DFT results

Crystal & Space group & Case & measured & Functional & Remark & Result \\
\hline
Fe4Co2SiGe & P-4m2 & - & - & HSE06 & - & theoretical band-gap energy 0.00 eV \\
Ta2Si & I4/mcm & molybdenum incorporated on the tantalum sublattice, substituted fraction x = 1/16 & - & HSE06 & - & ΔE_sub 0.58 eV \\
CsAuI4O12 & C2 & neutral oxygen vacancy (site 4 of 6), 36-atom supercell, elemental reference states & - & PBEsol & - & formation enthalpy 1.48 eV \\
Zr3VN4 & Pm-3m & - & - & PBEsol & not the ground state & formation energy per atom -1.69 eV per atom \\
Mn2Fe2Pd3Ni & F222 & - & - & HSE06 & doubtful: it includes the strain energy of another functional's geometry & energy of mixing ΔE_mix (reference states: Mn4Pd3Ni and Fe4Pd3Ni, both in space group I4/mmm) 67.63 meV/atom \\
RbAg3Br6 & P1 & Cl substituting for Br (site 2 of 6), 16.7% Cl & - & PBEsol & - & theoretical width of the largest electronic gap close to EF 1.687 eV; theoretical ε(lowest unoccupied) − ε(highest occupied) 0.018 eV \\
NbCo2Cu & Fm-3m & - & - & vdW-DF-cx & - & near-Fermi-level density of states (DOS, window half-width ≈ 0.4 eV) 0.602 states/eV per atom \\
Pt6Ni5Al & C2/m & (100) surface, 6.5 Å film & - & PBEsol+SOC & - & electron work function 5.36 eV \\
CaMg4Pd2 & P42/mnm & Al substituting for Mg, 1 in 16 & - & HSE06 & - & ΔE_sub -0.41 eV \\
Ga2Al4P3Sb3 & Pm & - & - & r2SCAN & - & unit cell dimension a 7.125 angstrom; lattice parameter b 4.113 angstrom; c-axis lattice parameter 10.08 angstrom \\
MgYCuP2 & P3m1 & (11-20) surface, 12.0 Å film & - & PET-OMat-S (machine-learned potential) & - & surface energy 0.99 J m-2 \\
Y6BS5 & C2/m & (010) surface, slab thickness = 11.6 Å & - & HSE06 & - & electron work function 2.30 eV \\
Mg3PtPd & - & slab model of the (001) surface, ~9 Å thick ({110} of the parent tetragonal lattice), outermost Mg replaced by Ag & - & r2SCAN & - & near-Fermi-level density of states (DOS, window half-width ≈ 0.2 eV) 0.314 states/eV per atom \\
Pb2FeTaO6 & I4/m & (100) surface, slab thickness = 8.4 Å & - & rMS-RPBEl & not the ground state & electron affinity 4.58 eV \\
Pd2Ni2Zn3 & R-3m & (10-11) surface, slab thickness = 3.5 Å & - & HSEsol & - & theoretical band-gap energy 0.00 eV \\
Gd2Bi2S3O3 & Cm & - & - & r2SCAN & - & magnetization M 1.40 μB/atom \\
AgCd2GaSe4 & I-42m & (100) surface, slab thickness = 6.0 Å & bulk AgCd2GaSe4 (phase not stated): band gap 1.7 eV (293 K, approximate value) & LDA & - & theoretical band-gap energy 1.04 eV \\
TaW5 & C2/m & (100) surface, 19.0 Å film & - & r2SCAN+SOC & - & electron work function 4.21 eV \\
Zr2VSe6 & - & neutral Zr-on-V antisite in a sheet, 36-atom cell, from the pure elements & - & r2SCAN & - & formation enthalpy -2.57 eV \\
ScPd2AgGa2 & P-3m1 & (11-20) surface, slab thickness = 8.8 Å & - & r2SCAN+D3(BJ) & - & theoretical band-gap energy 0.00 eV \\
CsAg2Br3 & Cmcm & chlorine incorporated on the bromine sublattice (4-fold site), substituted fraction x = 1/12 & - & LDA & doubtful: it includes the strain energy of another functional's geometry & ΔE_sub -0.02 eV \\
scrutinyite (PbO2) & - & indium incorporated on the lead sublattice, substituted fraction x = 1/8 & - & r2SCAN & - & unit cell dimension a 4.963 angstrom; lattice parameter b 6.038 angstrom; c-axis lattice parameter 5.513 angstrom; average distance from the dopant site to its 6 nearest neighbors 2.162 angstrom; change in average atomic volume 0.379 % \\
ordered BaSn0.5Si0.5Ge & Pc & - & - & r2SCAN & - & near-Fermi-level density of states (DOS, window half-width ≈ 0.4 eV) 0.140 states/eV per atom; energy of mixing ΔE_mix (reference states: BaSiGe and BaSnGe, both in space group P2/c) 11.56 meV/atom \\
Sc2RhPd & P4/mmm & - & - & r2SCAN & - & unit cell dimension a 3.190 angstrom; c-axis lattice parameter 6.765 angstrom; ρ_calc 7.220 g/cm3; ⟨dNN⟩ 2.803 angstrom; shortest interatomic distance d_min 2.786 angstrom \\